First-principles data

Compound	Space group	Functional	Remark	Enthalpy of formation [eV per atom]	lab value
HfAuAg2	I4/mmm, no. 139	optB88-vdW	-	-0.14	-
TaGeSb	P4/nmm, no. 129	TM	-	-0.35	-
Ga3AlPAs3	Amm2, no. 38	r²SCAN	-	-0.51	-
BaAu2BP	I4mm	SevenNet-l3i5 (machine-learned potential)	doubtful: it relaxed to a cell whose proportions differ from the given one's by over 8%	-0.37	-
AsNO	P3_2, no. 145	HSE	doubtful: it includes the strain energy of another functional's geometry	-0.15	-
NiGaAs	F-43m, no. 216	MACE-MPA-0 (machine-learned potential)	-	-0.27	-
V3NbRu2	P4/mmm, no. 123	HSE	doubtful: it includes the strain energy of another functional's geometry	-0.31	-
CaAlSnH	P3m1	r²SCAN	-	-0.45	-
Zr2S3Te	Pmn2_1, no. 31	rev-vdW-DF2	-	-1.56	-
Sc3CuGa5	P-62m, no. 189	GGA-PBEsol	-	-0.62	-
CaCu2Au3	P6/mmm	PBEsol+D3(BJ)	doubtful: it includes the strain energy of another functional's geometry	-0.25	-
AgAlSe2	P-4m2, no. 115	HSE	doubtful: it includes the strain energy of another functional's geometry	-0.74	-
CaCdO2	R-3m, no. 166	WC	doubtful: it includes the strain energy of another functional's geometry	-2.07	-
InAl2Ga2As5	Imm2, no. 44	PET-MAD-S 1.6 (machine-learned potential)	-	-0.49	-
NbTiMo4	Cmmm, no. 65	HSE	-	-0.15	-
HfZrNbTe6	P3m1	r²SCAN+rVV10	-	-0.83	-
BaAl2O4	C2, no. 5	GGA-PBEsol	-	-3.08	BaAl2O4 (P63): formation enthalpy -557.88 kcal/mol (298 K)
Cs2AcLaS4	P2/m	PET-MAD-S 1.6 (machine-learned potential)	-	-2.22	-
Zr3ScAu4	I4mm, no. 107	revTPSS	doubtful: it includes the strain energy of another functional's geometry	-0.56	-
CoNiAl5	Cm, no. 8	HSE	doubtful: it includes the strain energy of another functional's geometry	-0.15	-
CdAgRhH6	F-43m, no. 216	r²SCAN	-	0.04	-
SnMo3S2Se6	P3m1, no. 156	MS-PBEl	doubtful: it includes the strain energy of another functional's geometry	-0.40	-
MgTiSiO5	Cc, no. 9	optB88-vdW	doubtful: it includes the strain energy of another functional's geometry	-3.14	-
Hg5SSeTe3	Cm	TPSS	doubtful: it includes the strain energy of another functional's geometry	-0.11	-
Zn2GeO4	I-42m, no. 121	r²SCAN	-	-1.70	-
Y2FeZnC	P4/mmm, no. 123	optB86b-vdW	-	-0.42	-
Au2InCuSb2	R3m, no. 160	DFT-LDA	doubtful: it includes the strain energy of another functional's geometry	0.01	-
Rb2KCl3	P-3m1, no. 164	HSE	-	-2.05	-
Mg2La2CuAgP4	Cm, no. 8	GGA-PBEsol	-	-0.92	-
SrCa3Pb6Ga2	R3m, no. 160	r²SCAN	-	-0.36	-
LuNi2Si2	I4/mmm, no. 139	r²SCAN	-	-0.85	-
LaIr	P63/mmc	r²SCAN	-	-0.80	-